Calculated properties

HSE06 gives a vacant Si site adjacent to an interstitial H atom in 3C-silicon carbide (F-43m) (3C polytype, charge 0, spin 3/2, about C3v symmetry, nucleus: C with 4 Si at 1.88 to 1.90 Å, 2.91 Å from the atom with the most spin, mean of 3 alike) (remark: a state with opposed spins is lower; not HSE06's ground state) a principal ¹³C hyperfine value (smallest in size) of 4.45 MHz, a principal ¹³C hyperfine value (middle in size) of 4.50 MHz, a principal ¹³C hyperfine value (largest in size) of 9.40 MHz and a core-polarization part of the isotropic ¹³C hyperfine coupling of -1.58 MHz.
DD-PBE0 predicts that an O vacancy holding two H in amorphous In-Ga-Zn oxide (In:Ga:Zn = 1:4:1) (at EF = E_CBM, against ½O2 and ½H2) (remark: a learned potential made the glass; not checked against measurements) has a standard deviation over sites of the formation energy (charge +2) of 0.48 eV and a standard deviation over sites of the formation energy (charge 0) of 0.35 eV.
RPBE + transition-state theory with a kT/h prefactor gives a regular Si-O bond near the interface of nitrided SiO2 on 4H-SiC(11-20) (0.7 Å into the amorphous SiO2 from interface 1, total charge 0, reaction: Si-O + H2 → Si-H + H-O) (remark: one path at one site in one model; not checked against measurements) a log10 of the zero-point-corrected forward rate per second (at 125 °C) of -16.4, a log10 of the zero-point-corrected forward rate per second (at 400 °C) of -4.2, a log10 of the zero-point-corrected reverse rate per second (at 125 °C) of 8.6 and a log10 of the zero-point-corrected reverse rate per second (at 400 °C) of 10.6.
ωB97M-V//r2SCAN+rVV10 gives the reaction aniline → NHPh* + H* (by N-H scission) on OH-covered m-HfO2(-111) (terminal hydroxyls: 2.3 nm⁻², bridging hydroxyls: 2.3 nm⁻²) (supercell area of 1.31 nm²) (remark: not checked against measurements; the reference surface relaxed to a lower form; the surface rearranged as it relaxed) a reaction energy (from the separated reactants to the adsorbed products, with the surface annealed) of -0.96 eV.
r2SCAN on r2SCAN+rVV10 geometries gives a freestanding (001)-oriented ZrO2 thin film 8 cation layers thick, cut from the ferroelectric orthorhombic Pca2_1 phase ([001] polar axis, fluorine replacing oxygen 2 for 1, 2 O replaced per 27 Å² on each face, face polarity from the unrelaxed cut) (remark: not checked against measurements) an energy of the crystal that it was cut from relative to the bulk monoclinic (P21/c) phase of 50.0 meV per cation.
r2SCAN on r2SCAN+rVV10 geometries gives a surface N atom (bonded to 3 Al, and to Al of the adsorbate; 1.7 Å below the adsorbate-free surface's top heavy atom) beside the adsorbed product of the step N-H* + AlMe2(OiPr) → N-AlMe(OiPr)* + CH4 on AlN(10-10) with one NH2 adsorbed at each top-layer Al site and one H at each top-layer N site (adsorption density 1.08 nm⁻²) (remark: the product may have lower forms) a Bader charge of N (ground state) of -2.40 e and a Bader charge of N (with the core hole, counting its charge) of -1.77 e.
HSE06 ΔSCF on r2SCAN+rVV10 geometries gives a C atom (in C4H12N2Sn, which has no bond to the surface; bonded to 3 H and N; one of 4 alike) of reacted Sn(NMe2)4 (split into C4H12N2Sn (with no bond to the surface), C2H6N (on Si) and C3H9N (with CH3 from the slab, with no bond to the surface)) on α-cristobalite SiO2(101) slab terminated by 2.4 Me3SiO and 2.4 OH groups per nm² of surface (adsorption density 0.61 nm⁻²) (remark: not checked against measurements; one of several forms of this termination; other products may be lower) a core-level C 1s binding-energy shift (relative to C bonded to 3 H and N in gaseous Sn(NMe2)4) of -1.08 eV.
LAK on r2SCAN geometries gives an O atom (bonded to 1 In and 3 Zn at 2.01 to 2.19 Å) in amorphous InGaZnO4 (cooled at 270 K/ps) (defect-free, quenched sample 5) (remark: such values missed their lab check; a learned potential made the glass) a quadrupole coupling C_Q of ¹⁷O of -2.13 MHz.
r2SCAN+rVV10 gives GaN (wurtzite), Sc content 50% of cation sites (zero pressure, one Ga24Sc24N48 SQS) (remark: not checked against measurements) an electromechanical coupling kt² of 26.8 %.
rev-vdW-DF2 gives the reaction Mo((CH3)3CNH2)(NH2)* → Mo(NH2)* + (CH3)3CNH2* on Mo/N-terminated β-Mo2N(001) (remark: this method puts whole depositions too far uphill) a reaction energy (each species adsorbed separately) of 0.04 eV.
r²SCAN predicts that interstitial oxygen at the commensurate interface between Ti(0001) and silicon-terminated CoSi2(111) (0.86 nm² of interface per solute atom, supercell with 7:12 surface cells, rotation angle 10.9°, in-plane strains in Ti of -2.2% and -2.2%) (remark: not checked against measurements; an idealized interface, with no sites tried inside the Ti; the partner has distorted; the host has moments that may be an artifact; the interface was relaxed in a higher electronic state) has a segregation energy from an interstitial site in bulk CoSi2 (negative if bound) (most stable site) of -4.91 eV.
HSE06 predicts that WC-type niobium nitride (r²SCAN geometry) (remark: its Fermi surface is small, so slight doping could change this greatly) has a ballistic conductance per area (across the (0001) plane) of 0.0242 ×10¹⁵ S/m², a ballistic conductance per area (across the (10-10) plane) of 0.0355 ×10¹⁵ S/m², a ballistic conductance per area (across the (11-20) plane) of 0.0355 ×10¹⁵ S/m² and a ballistic conductance per area (across the (10-11) plane) of 0.0313 ×10¹⁵ S/m².
rev-vdW-DF2//r2SCAN+rVV10 predicts that the reaction H2O(g) → O(surface) + H2(g) on initially bare Al(100), after adsorbing 18.9 O per nm² (1.27 nm² cell) (remark: r2SCAN+rVV10 missed its lab check; a rebuilt layer, which a real surface needn't reach) has a mean reaction energy (from zero up to this coverage) of -2.54 eV.
r2SCAN-D4/SMD//B3LYP-D4 gives the aqueous-phase oxidation of In(OH)2(H2O)-PH2 (a model cluster for InP) with H2O2 at the In-P bond (3 extra explicit H2O, [etchant] = 1 M, multistep oxidation, not the lowest path found) (remark: this method missed its lab check; the metal has fewer neighbors than in many solids, so may react far more easily than its film; the metal may hold too few waters; ωB97M-V's barriers on metals are below measured ones) a Gibbs energy barrier at 25 °C (largest rise from the reactants or any minimum reached first) of 87.0 kJ/mol.
PBEsol ΔSCF on HSE06 geometries gives an O atom (bonded to 2 Zr at 2.04 to 2.17 Å and 1 Hf at 2.15 Å; 2.4 Å from the defect's centre; 1.9 Å into the orthorhombic Hf0.5Zr0.5O2 from the interface) at interstitial H (charge -1; 0.4 Å into the amorphous SiO2 from the interface) in a stack of orthorhombic Hf0.5Zr0.5O2(100) on amorphous SiO2 (remark: atoms' shifts narrowly missed their lab check; one small model of the interface; the alloy is an ordered stand-in) a core-level O 1s binding-energy shift (relative to the mean line inside the orthorhombic Hf0.5Zr0.5O2 without the defect) of -0.33 eV, an initial-state part of the O 1s shift (relative to the mean line inside the orthorhombic Hf0.5Zr0.5O2 without the defect) of -0.33 eV and a final-state (screening) part of the O 1s shift (relative to the mean line inside the orthorhombic Hf0.5Zr0.5O2 without the defect) of 0.00 eV.
PW6B95-D3(BJ)//ωB97X-D3(BJ) predicts that the gas-phase insertion reaction of SiH2 with SiH2(CH3)2 giving CH3SiH(CH3)SiH3 has a reaction enthalpy at 298 K of -229.8 kJ/mol.